Calculated properties

At the ωB97X-D3(BJ) level, the gas-phase reaction Hf(CH3O)(MeCp)2(CH3) + Si(NH2)4 → Hf(NHSi(NH2)3)(CH3O)(MeCp)2 + CH4 (second reactant: a molecular model of an amino group; surface modeled: silicon nitride) shows a length of the reacting Hf–C bond in the first reactant of 2.27 Å, a Mayer bond order of the reacting Hf-C bond in the first reactant of 1.07, a Hirshfeld atomic charge on hafnium in reactant 1 of 0.56 e, a H–N interatomic distance for the bond undergoing reaction in the second reactant of 1.01 Å and a Mayer bond order of the second reactant's reacting hydrogen–nitrogen bond of 0.95.